Compound & Space group & Case & Method & Result \\
\hline
ordered Ta0.5Nb1.5C & Pmn21, no. 31 & (100)-oriented surface, d_slab = 9.2 Å & SG4 & electronic DOS in a window of about ±0.2 eV centered on the Fermi energy 0.578 states/eV per atom \\
LaAg2Zn & R-3m, no. 166 & - & r²SCAN+D4 & electronic DOS in a window of about ±0.2 eV centered on the Fermi energy 0.696 states/eV per atom; mean Fermi speed 4.892 10⁵ m/s \\
BaAl2Si2 & I4/mmm & - & HSE & electronic DOS in a window of about ±0.2 eV centered on the Fermi energy 0.200 states/eV per atom \\
ScZrZn3 & Cmcm, no. 63 & (010)-oriented surface, d_slab = 12.7 Å & GGA-PBEsol & electronic DOS in a window of about ±0.2 eV centered on the Fermi energy 0.898 states/eV per atom \\